Computed values

Crystal; Symmetry; Case; Method; Remark; Surface energy [J/m²]
Rh2Zn; I4/mmm; (001) surface, 21.9 Å film; vdW-DF3-opt2; doubtful: it includes the strain energy of another functional's geometry; 2.96
tetragonal BaZn3Ga; I4mm, #107; (100) slab, 9.0 Å film; r2SCAN+D3(BJ)-ATM+SOC; -; 0.92
FeCoPd4; P4/mmm; (110) surface, 7.6 Å film; GAM; doubtful: it includes the strain energy of another functional's geometry; 1.46
orthorhombic In2SnO5; Cmcm, #63; (001) slab, 15.7 Å film; DFT (r2SCAN); -; 1.23